Calculated properties

HSE06 + SOC gives Ag2CuPTe4 in I-4, tetragonal a S (undoped, τ ∝ 1/DOS, 300 K) of 495 μV/K, a S (undoped, τ ∝ 1/DOS, 600 K) of 199 μV/K and a S (undoped, τ ∝ 1/DOS, 900 K) of 123 μV/K. r2SCAN + SOC gives RbNdTe2 in R-3m, rhombohedral a S (undoped, τ ∝ 1/DOS, 900 K) of 355 μV/K. r2SCAN + SOC gives Nb2NiSe2S4 in C2/m, monoclinic (remark: The undoped crystal's own electrons and holes change the coefficient by 10 μV/K or more up to 10²¹ per cm³ at 300 K, up to 10²¹ at 600 K and up to 10²¹ at 900 K, and the second set's often at heavier doping and lower temperature too. Those values, of which some even have their sign reversed, hang on the overlap, and on giving electrons and holes the same relaxation time. r2SCAN can close a real gap. HSE06 gives these bands no gap) a S (undoped, τ ∝ 1/DOS, 300 K) of -17 μV/K, a S (undoped, τ ∝ 1/DOS, 600 K) of -23 μV/K and a S (undoped, τ ∝ 1/DOS, 900 K) of -19 μV/K. HSE06 + SOC gives Cd5SeS4 in R3m a S (undoped, τ ∝ 1/DOS, 900 K) of -898 μV/K. HSE06 + SOC predicts that CaSnS2 in P21/m has a S (undoped, τ ∝ 1/DOS, 600 K) of -16 μV/K and a S (undoped, τ ∝ 1/DOS, 900 K) of 66 μV/K. r2SCAN + SOC gives CaPtP in Pmc21 (remark: The undoped crystal's own electrons and holes change the coefficient by 10 μV/K or more up to 10²⁰ per cm³ at 300 K, up to 10²⁰ at 600 K and up to 10²¹ at 900 K, and the second set's often at heavier doping and lower temperature too. Those values, of which some even have their sign reversed, hang on the overlap, and on giving electrons and holes the same relaxation time. r2SCAN can close a real gap. HSE06 gives these bands no gap) a S (undoped, τ ∝ 1/DOS, 300 K) of 17 μV/K, a S (undoped, τ ∝ 1/DOS, 600 K) of 19 μV/K and a S (undoped, τ ∝ 1/DOS, 900 K) of 16 μV/K. r2SCAN + SOC predicts that Bi2OSe2 in Cmc21, orthorhombic (remark: The undoped crystal's own electrons and holes change the coefficient by 10 μV/K or more up to 10¹⁸ per cm³ at 600 K and up to 10¹⁹ at 900 K, and the second set's often at heavier doping and lower temperature too. Those values, of which some even have their sign reversed, hang on the gap, and on giving electrons and holes the same relaxation time. r2SCAN usually makes a gap too narrow. HSE06 gives these bands a gap of 0.79 eV) has a S (undoped, τ ∝ 1/DOS, 300 K) of -924 μV/K, a S (undoped, τ ∝ 1/DOS, 600 K) of -492 μV/K and a S (undoped, τ ∝ 1/DOS, 900 K) of -335 μV/K. r2SCAN + SOC gives LiMgAs in F-43m a S (undoped, τ ∝ 1/DOS, 900 K) of -828 μV/K. HSE06 + SOC predicts that half-Heusler ZrNiSn in F-43m has a S (undoped, τ ∝ 1/DOS, 300 K) of -720 μV/K, a S (undoped, τ ∝ 1/DOS, 600 K) of -370 μV/K and a S (undoped, τ ∝ 1/DOS, 900 K) of -259 μV/K. r2SCAN + SOC predicts that K5Te3 in I4/m (remark: The undoped crystal's own electrons and holes change the coefficient by 10 μV/K or more up to 10¹⁹ per cm³ at 300 K, up to 10²¹ at 600 K and up to 10²¹ at 900 K, and the second set's often at heavier doping and lower temperature too. Those values, of which some even have their sign reversed, hang on the gap, and on giving electrons and holes the same relaxation time. r2SCAN usually makes a gap too narrow. HSE06 gives these bands a gap of 0.75 eV; The holes are so heavy that they may hop rather than move in bands, which the calculation assumes) has a S (undoped, τ ∝ 1/DOS, 300 K) of -650 μV/K, a S (undoped, τ ∝ 1/DOS, 600 K) of -358 μV/K and a S (undoped, τ ∝ 1/DOS, 900 K) of -256 μV/K. HSE06 + SOC predicts that Cd3ZnTe4 in P-43m has a S (undoped, τ ∝ 1/DOS, 900 K) of -782 μV/K. HSE06 + SOC predicts that Al2SiO in I-42d has a S (undoped, τ ∝ 1/DOS, 300 K) of -56 μV/K, a S (undoped, τ ∝ 1/DOS, 600 K) of -61 μV/K and a S (undoped, τ ∝ 1/DOS, 900 K) of -58 μV/K. HSE06 + SOC predicts that W3MoSe4S4 in P3m1, trigonal has a S (undoped, τ ∝ 1/DOS, 600 K) of 163 μV/K and a S (undoped, τ ∝ 1/DOS, 900 K) of 58 μV/K. r2SCAN + SOC predicts that Cu3VSeS3 in R3m, rhombohedral (remark: The undoped crystal's own electrons and holes change the coefficient by 10 μV/K or more up to 10¹⁸ per cm³ at 900 K, and the second set's often at heavier doping and lower temperature too. Those values hang on the gap, and on giving electrons and holes the same relaxation time. r2SCAN usually makes a gap too narrow. HSE06 gives these bands a gap of 1.88 eV) has a S (undoped, τ ∝ 1/DOS, 600 K) of 865 μV/K and a S (undoped, τ ∝ 1/DOS, 900 K) of 610 μV/K. r2SCAN + SOC predicts that CdZnSeS in P3m1, trigonal (remark: The undoped crystal's own electrons and holes change the coefficient by 10 μV/K or more up to 10¹⁸ per cm³ at 900 K, and the second set's often at heavier doping and lower temperature too. Those values hang on the gap, and on giving electrons and holes the same relaxation time. r2SCAN usually makes a gap too narrow. HSE06 gives these bands a gap of 1.53 eV) has a S (undoped, τ ∝ 1/DOS, 600 K) of -873 μV/K and a S (undoped, τ ∝ 1/DOS, 900 K) of -588 μV/K. HSE06 + SOC gives BeSnAsP in Cc a S (undoped, τ ∝ 1/DOS, 900 K) of 262 μV/K. r2SCAN + SOC gives CoAuSe2 in R-3m, rhombohedral (remark: The undoped crystal's own electrons and holes change the coefficient by 10 μV/K or more up to 10²⁰ per cm³ at 300 K, up to 10²⁰ at 600 K and up to 10²¹ at 900 K, and the second set's often at heavier doping and lower temperature too. Those values, of which some even have their sign reversed, hang on the overlap, and on giving electrons and holes the same relaxation time. r2SCAN can close a real gap. HSE06 gives these bands a gap of 0.36 eV) a S (undoped, τ ∝ 1/DOS, 300 K) of -3 μV/K, a S (undoped, τ ∝ 1/DOS, 600 K) of -5 μV/K and a S (undoped, τ ∝ 1/DOS, 900 K) of -10 μV/K. HSE06 gives Dy3InC in Pm-3m, cubic a S (undoped, τ ∝ 1/DOS, 300 K) of 21 μV/K, a S (undoped, τ ∝ 1/DOS, 600 K) of 18 μV/K and a S (undoped, τ ∝ 1/DOS, 900 K) of 5 μV/K. r2SCAN + SOC gives MgCdTe2 in P3m1, trigonal a S (undoped, τ ∝ 1/DOS, 900 K) of -917 μV/K. HSE06 + SOC predicts that alpha-NaFeO2-type SrHfN2 in R-3m, rhombohedral has a S (undoped, τ ∝ 1/DOS, 600 K) of -154 μV/K and a S (undoped, τ ∝ 1/DOS, 900 K) of -257 μV/K. r2SCAN + SOC predicts that Ca2Sb2O2Se3 in C2/m, monoclinic (remark: The undoped crystal's own electrons and holes change the coefficient by 10 μV/K or more up to 10¹⁸ per cm³ at 600 K and up to 10¹⁹ at 900 K, and the second set's often at heavier doping and lower temperature too. Those values hang on the gap, and on giving electrons and holes the same relaxation time. r2SCAN usually makes a gap too narrow. HSE06 gives these bands a gap of 0.63 eV) has a S (undoped, τ ∝ 1/DOS, 300 K) of 424 μV/K, a S (undoped, τ ∝ 1/DOS, 600 K) of 240 μV/K and a S (undoped, τ ∝ 1/DOS, 900 K) of 177 μV/K. r2SCAN + SOC predicts that NiP (nickel monophosphide) in Pbca, orthorhombic (remark: The undoped crystal's own electrons and holes change the coefficient by 10 μV/K or more up to 10²¹ per cm³ at 300 K, up to 10²¹ at 600 K and up to 10²¹ at 900 K, and the second set's often at heavier doping and lower temperature too. Those values, of which some even have their sign reversed, hang on the overlap, and on giving electrons and holes the same relaxation time. r2SCAN can close a real gap. HSE06 gives these bands no gap) has a S (undoped, τ ∝ 1/DOS, 300 K) of -18 μV/K, a S (undoped, τ ∝ 1/DOS, 600 K) of -29 μV/K and a S (undoped, τ ∝ 1/DOS, 900 K) of -32 μV/K. HSE06 + SOC predicts that Pd3TlH in Pm-3m, cubic has a S (undoped, τ ∝ 1/DOS, 300 K) of 6 μV/K, a S (undoped, τ ∝ 1/DOS, 600 K) of 12 μV/K and a S (undoped, τ ∝ 1/DOS, 900 K) of 17 μV/K. HSE06 + SOC gives SrZnHf2N4 in Cmcm, orthorhombic a S (undoped, τ ∝ 1/DOS, 900 K) of -734 μV/K.